Calculated properties

Task: estimate the r2SCAN+D3(BJ) result for a (11-20) slab of Cl2FrK in R-3m (11.7 Å thick film).
Answer: ionization potential (IP) 5.78 eV

Q: What does DFT-r2SCAN give for Cu incorporated on the Zn sublattice (site 3 of 3) in Mo2O9Zn3 in P21/m (on 1 of 6 sublattice sites)?
A: The lattice parameter a is 7.753 Å, the lattice constant b is 7.028 Å, the cell length c is 8.377 Å, the mean dopant-site bond length (CN = 5) is 2.012 Å and the volumetric strain based on volume per atom is -0.458 %.

Q: What does DFT-PBEsol give for Na incorporated on the Sr sublattice in CaGeSr in P31m (on 1 of 9 sublattice sites)?
A: The substitution energy is 1.03 eV.

Task: estimate the DFT-HSE06 result for B2Pd3 in R-3c.
Answer: theoretical energy gap 0.00 eV

Task: estimate the DFT-PBEsol result for LaMnO6Sb in P312.
Answer: C44 58.82 GPa, maximum local spin moment 2.511 μ_B, Hill-averaged Poisson ratio 0.329, v_L (polycrystal) 6.218 km s⁻¹, polycrystalline shear wave velocity 3.142 km s⁻¹ and θ_D^el 445.3 K

Task: estimate the DFT-r2SCAN result for Te incorporated on the Br sublattice (site 2 of 5) in Br9CsHf2 in P2/c (on 1 of 36 sublattice sites) (remark: doubtful).
Answer: theoretical largest energy gap near the Fermi level 1.431 eV

Q: What does DFT-r2SCAN give for a neutral Au vacancy in Mg2Au2Ag in P4/mbm (30-atom cell, from the pure elements)?
A: The defect formation energy is 0.96 eV.

Task: estimate the DFT-PBEsol result for IrMo3Nb4 in Pmmm.
Answer: electronic DOS in a window of about ±0.4 eV centered on the Fermi energy 0.615 states/eV per atom

Q: What does optB86b-vdW give for Te incorporated on the Se sublattice (next to 2 Mo and 1 Sn) in a sheet of MoSe4Sn (on 1 of 24 sublattice sites) (remark: doubtful: it includes the strain energy of another functional's geometry)?
A: The substitution energy is 0.45 eV.

Q: What does DFT (LDA) give for a neutral S vacancy (site 2 of 2) in La6SiP2S3 in C2/m (36-atom cell, from the pure elements) (remark: doubtful: it includes the strain energy of another functional's geometry)?
A: The defect formation energy is 5.09 eV.

Task: estimate the r2SCAN+SOC result for a (110) slab of RuV8 in I4/mmm (6.3 Å thick film).
Answer: surface energy σ 3.02 J m-2

Q: What does BEEF-vdW give for a (100) slab of InIr2Nb2 in P4/mbm (7.7 Å thick film)?
A: The workfunction is 4.44 eV.

Q: What does DFT-r2SCAN give for Ag5Sn in Cmmm?
A: The lattice parameter a is 4.265 Å, the lattice constant b is 12.19 Å, the cell length c is 4.227 Å, the mass density is 9.947 g/cm3, the mean nearest-neighbor separation is 2.908 Å and the shortest interatomic distance is 2.884 Å.

Q: What does DFT-r2SCAN give for a (100) slab of HfPd4Pt3 in Immm (9.8 Å thick film)?
A: The surface energy σ is 2.01 J m-2.

Task: estimate the PET-OMat-S (machine-learned potential) result for LaRhPdGa2 in P4/nmm.
Answer: lowest q = 0 optical phonon frequency ν_opt (minus sign if imaginary) 50.02 1/cm

Q: What does PET-OMat-S (machine-learned potential) give for SnWMoSe6 in Cm (remark: doubtful: it includes the strain energy of another functional's geometry)?
A: The E_form is -0.32 eV atom⁻¹.

Task: estimate the DFT-r2SCAN result for Pd incorporated on the Ru sublattice (site 2 of 2) in Ru2Si in Pnma (on 1 of 16 sublattice sites).
Answer: electronic DOS in a window of about ±0.4 eV centered on the Fermi energy 0.716 states/eV per atom

Task: estimate the MACE-MPA-0 (machine-learned potential) result for Ni2Sn in P63/mmc.
Answer: E_form -0.15 eV atom⁻¹

Task: estimate the DFT-r2SCAN result for the (10-11) surface of Pd2AuSn4 in R-3m (11.2 Å film) (remark: doubtful).
Answer: workfunction 4.40 eV

Task: estimate the DFT-r2SCAN result for a (0001) slab of InSn3 in P63/mmc (8.2 Å thick film).
Answer: workfunction 3.80 eV

Q: What does DFT-PBEsol give for a (110) slab of Pd4Pt in I4/m (8.7 Å thick film)?
A: The workfunction is 4.95 eV.

Q: What does DFT-r2SCAN give for In incorporated on the Al sublattice in Al2CuMo in P4/mmm (x_In = 6.25%) (remark: doubtful)?
A: The total spin magnetic moment of the cell is 5.419 μ_B.

Q: What does AM05 give for Al2MgTe4 in Ama2 (remark: doubtful: it includes the strain energy of another functional's geometry)?
A: The E_form is -0.47 eV atom⁻¹.

Task: estimate the vdW-DF3-opt1 result for a (110) slab of CaInLaZn in F-43m (10.7 Å thick film) (remark: doubtful).
Answer: electronic DOS in a window of about ±0.2 eV centered on the Fermi energy 0.692 states/eV per atom